First-principles data

Task: estimate the r2SCAN meta-GGA result for the (40-1) surface of Bi5TiNbWO15 in C2.
Answer: E_surf 0.85 J m⁻²

Task: estimate the r2SCAN meta-GGA result for the (10-1) surface of Ba2Pd9Sb3 in C2/c.
Answer: vacuum work function 3.06 eV

Task: estimate the r2SCAN meta-GGA result for Cu7Ag(013) in Pmmm.
Answer: E_surf 1.53 J m⁻²

Q: What does r2SCAN meta-GGA give for ZrNiSn in P63mc?
A: The formation energy per atom is -0.64 eV atom⁻¹.

Task: estimate the r2SCAN meta-GGA result for Ca3YPt4 in I4/mmm.
Answer: net magnetization 0.00 μ_B/atom

Task: estimate the r2SCAN meta-GGA result for Zr2Ta2C3 in C2/m.
Answer: volume per atom 13.7 Å³/atom

Q: What does r2SCAN meta-GGA give for Co3Pb5Si in C2/m?
A: The formation energy per atom is 0.29 eV atom⁻¹.

Q: What does r2SCAN meta-GGA give for V_O^0 in Li4CuAl3O8 in R-3m (O-rich)?
A: The E_f is 3.31 eV.